Simulation summary

According to PET-OMat-S (machine-learned potential), CoPdSi2 (space group P21) (remark: without LO-TO splitting) has a top optical phonon of 352 cm-1.
According to rigid-ion Morse (force field), orthorhombic SnGeO₄ (space group No. 65) (+4.5% uniaxial strain along [100]) (remark: without LO-TO splitting) has a top optical phonon of 893 cm-1.